Computed values

* SiGe in #8, neutral antisite Si on the Ge sublattice (site 4 of 6), 36-atom cell, Si-rich: PBEsol defect formation enthalpy ΔHf 0.0 eV